* Mn4H5 (P-42m), on the lattice of Ti4H5: DFT-PBE N(E) within ~0.2 eV of E_F 0.362 states/eV per atom, electron spin polarization in an energy window around E_F -30.14 %, maximum local spin moment 3.236 μ_B
* tetragonal Al1 Cu3 (P4/mmm), [001] axis strained by -4.5%, remaining dimensions unchanged: DFT-PBE N(E) within ~0.2 eV of E_F 0.296 states/eV per atom, average v_F 10.10 10⁵ m/s
* tetragonal Ag2 Cu4 Ni1 (I4mm): DFT (r2SCAN) N(E) within ~0.2 eV of E_F 0.336 states/eV per atom
* orthorhombic Pt3 Sn1 Tl1 Zn3 (Amm2): r²SCAN+rVV10 N(E) within ~0.2 eV of E_F 0.263 states/eV per atom
* face-centered cubic titanium: DFT (LDA) N(E) within ~0.2 eV of E_F 1.590 states/eV per atom, average v_F 3.756 10⁵ m/s, G_H 32.07 GPa, isotropic Young's modulus in the Voigt–Reuss–Hill (VRH) scheme 88.58 GPa, elastic stiffness constant C11 139.3 GPa, elastic stiffness constant C12 116.2 GPa [experimental value: Ti (P63/mmc): shear modulus = 43.8 GPa (293 K), Young's modulus = 103 GPa (in compression)]
* cubic Cu (copper) (Fm3̄m), under uniaxial strain of +2.4% in the [111] direction: DFT-PBE N(E) within ~0.2 eV of E_F 0.292 states/eV per atom, average v_F 10.99 10⁵ m/s, energy difference ΔE with respect to the unstrained lattice 4.062 meV per atom, stress along the uniaxial loading direction (positive for tension) 4.225 GPa
* tetragonal Cu1 O2 Sn1 (P4mm), (001) in-plane biaxial strain of +3%: DFT (LDA) N(E) within ~0.2 eV of E_F 0.528 states/eV per atom, average v_F 2.918 10⁵ m/s, energy difference ΔE with respect to the unstrained lattice 18.13 meV per atom, avg. in-plane stress (+ = tension) 6.174 GPa
* tetragonal WSe₃ (tungsten triselenide) (P4/nmm): DFT (r2SCAN) (remark: doubtful) N(E) within ~0.2 eV of E_F 0.153 states/eV per atom
* cubic In1 Ru1 (Pm3̄m): DFT-PBE N(E) within ~0.2 eV of E_F 1.099 states/eV per atom, average v_F 3.804 10⁵ m/s
* tetragonal Al4 Ni3 Pt1 (P4/mmm), +1.8% [001]/[110] shear strain: DFT-PBEsol N(E) within ~0.2 eV of E_F 0.408 states/eV per atom, energy difference ΔE with respect to the unstrained lattice 1.295 meV per atom, σ_shear 1.934 GPa
* Ta2VTiSi4 (Pmm2), +2.25% shear strain between [010] and [001]: SCAN N(E) within ~0.2 eV of E_F 0.425 states/eV per atom
* tetragonal Nb1 O4 V1 (I4̄m2): DFT (LDA) N(E) within ~0.2 eV of E_F 0.590 states/eV per atom, electron spin polarization in an energy window around E_F 90.07 %, maximum local spin moment 1.601 μ_B